Simulation summary

Compound, System, Functional, Remark, "Integrated IR absorption intensity per cell, polarised along the surface normal [km/mol]"
a-InGaZnO₄ with 6.9 surface OH sites per nm², "band of the wag of SiH2 bonded to N and O (mixed with the scissor of SiH2 bonded to N and O; one mode per cell) at the reacting site before the step O-H* + O-SiH2(NEt2)* → (O)2SiH2* + HNEt2 (earlier: SiH2(NEt2)2 binds at O-H and loses NEt2 as HNEt2), 1.2 nm² cell", r²SCAN+rVV10, "not checked against measurements; one small patch, and a learned potential made the glass", 0.0
"NH₂/H-terminated GaN(101̄0) (one NH₂ on each surface Ga, one H on each surface N)", "band of the Ga-N stretch of NH2 bonded to Ga (mixed with the antisymmetric Ga-N stretch of NH bonded to three Ga; 6 modes per cell), 1.0 nm² cell", rev-vdW-DF2, not checked against measurements, 86
clean Ta(110) surface, "band of the bend of CH bonded to two C and two Ta (mixed with the skeletal bend at CH bonded to two C and two Ta; the 9th highest in wavenumber of 9 such; one mode per cell) at the reacting site after the step RuCp2 → Ru(C5H5)* + C5H5*, 1.2 nm² cell", PBEsol, not checked against measurements; the product may have lower forms, 1.1
clean Mo(110) surface, "band of the C-C stretch of CH bonded to two C and Mo (mixed with the C-C stretch of CH bonded to two C and two Mo; bend of CH bonded to two C and two Mo; one mode per cell) at the reacting site after the step RuCp2 → Ru(C5H5)* + C5H5*, 1.1 nm² cell", r²SCAN+rVV10, not checked against measurements; the product may have lower forms, 2.5
Q³ α-cristobalite SiO₂(101) surface (4.9 SiOH nm⁻²), "band of the antisymmetric N-C stretch of CH3 bonded to N (mixed with the rock of CH3 bonded to N; the higher in wavenumber of 2 such; one mode per cell) at the reacting site after the step O-SiMe3* + ZrCp(NMe2)3 → O-Zr(C5H5)(NMe2)2* + SiMe3(NMe2) (earlier: SiMe3(NMe2) binds at O-H and loses NMe2 as HNMe2), 1.6 nm² cell", r²SCAN+rVV10, not checked against measurements; the product may have lower forms, 16
β-Si₃N₄(0001) covered with NH₂ (6.0 nm⁻²) and NH (6.0 nm⁻²), "band of the rock of NH2 bonded to Si (3 modes per cell) at the reacting site after the step N-H* + Hf(MeCp)2Me(OMe) → N-Hf(MeCp)2(OMe)* + CH4, 1.5 nm² cell", r²SCAN+rVV10, not checked against measurements; the product may have lower forms, 2.9
H/Si(100)-(2×1) at 1 ML coverage (one H on each dimerized Si), "band of the symmetric Mo-O stretch of O bonded to Mo (one mode per cell) at the reacting site after the step Si-H* + MoO2Cl2 → Si-MoO2Cl* + HCl, 1.2 nm² cell", PBEsol, not checked against measurements; another conformer than in r2SCAN+rVV10; the product may have lower forms, 17
"Ge(100)-(2×1), with one SH and one H on each dimer, and every SH on the same side of the row", "band of the bend of SH bonded to Ge (the higher in wavenumber of 2 such; one mode per cell) at the reacting site before the step S-H* + HfCl4 → S-HfCl3* + HCl, 1.3 nm² cell", r²SCAN+rVV10, not checked against measurements, 0.3
a-Al₂O₃ with 7.2 surface OH sites per nm², "band of the bend of OH bonded to two Al (the 2nd highest in wavenumber of 3 such; one mode per cell) at the reacting site before the step O-H* + HfCl4 → O-HfCl3* + HCl, 1.1 nm² cell", rev-vdW-DF2, "not checked against measurements; one small patch, and a learned potential made the glass; other bonds also changed, which the equation doesn't show", 41
H/Si₀.₅Ge₀.₅(100)-(2×1) with two H per dimer (one on each atom), "band of the bend of SiH bonded to two Ge and Si (2 modes per cell) at the reacting site after the step Si-H* + Hf(NMe2)4 → Si-Hf(NMe2)3* + HNMe2, 1.2 nm² cell", rev-vdW-DF2, not checked against measurements; one random arrangement of the alloy; the product may have lower forms, 0.1
hydroxylated m-HfO₂(1̄11) with 2.3 terminal and 2.3 bridging OH groups per nm², "band of the O-H stretch of hydrogen-bonded OH bonded to two Hf (the 3rd highest in wavenumber of 3 such; one mode per cell) at the reacting site after the step O-H* + TiCl4 → O-TiCl3* + HCl, 1.3 nm² cell", r²SCAN+rVV10, not checked against measurements; the product may have lower forms, 26